According to SevenNet-0 (machine-learned potential), GaInBN3 (space group Cmcm) (remark: doubtful: it includes the strain energy of another functional's geometry) has an E_form of -0.06 eV atom⁻¹.

According to GGA-PBE, LiSbS2 (space group P-3m1) has an E_form of -0.63 eV atom⁻¹.

According to GGA-PBEsol, Li6Cl5I (space group Cmmm) has an E_form of -1.76 eV atom⁻¹.

At the DFT-LDA level, CdZnSeTe (space group P3m1) shows an E_form of -0.42 eV atom⁻¹.

At the GGA-PBEsol level, Zn3LaSi2 (space group P6/mmm) shows an E_form of -0.22 eV atom⁻¹.

According to PW91, HfBaSiCl (space group R3m) (remark: doubtful: it includes the strain energy of another functional's geometry) has an E_form of -0.75 eV atom⁻¹.

According to GGA-PBEsol, TaBiSn2O6 (space group Pmm2) (remark: doubtful: it includes the strain energy of another functional's geometry) has an E_form of -1.66 eV atom⁻¹.

According to r²SCAN, Al2ScLaO6 (space group Imm2) (remark: doubtful: it includes the strain energy of another functional's geometry) has an E_form of -3.56 eV atom⁻¹.

At the PBE+U level, Ni3Hg3B4O12 (space group R3) shows an E_form of -1.73 eV atom⁻¹.

At the GGA-PBEsol level, Lu2ZnS4 (space group Fd-3m) shows an E_form of -1.69 eV atom⁻¹.

At the GGA-PBEsol level, AlInS3 (space group P63/mmc) shows an E_form of -0.81 eV atom⁻¹.

At the GGA-PBE level, Pb2Cs2Cl3Br3 (space group P-4m2) (remark: doubtful: it includes the strain energy of another functional's geometry) shows an E_form of -1.49 eV atom⁻¹.

According to GGA-PBEsol, La2Au4ZnGe (space group R-3m) has an E_form of -0.56 eV atom⁻¹.

At the rev-vdW-DF2 level, ordered Ta0.5Nb0.5W (space group F-43m) shows an E_form of -0.07 eV atom⁻¹.

According to PET-MAD-S 1.6 (machine-learned potential), HfNb5N6 (space group R32) has an E_form of -1.45 eV atom⁻¹.

According to SevenNet-0 (machine-learned potential), ZrAl2SrO6 (space group Imm2) has an E_form of -3.06 eV atom⁻¹.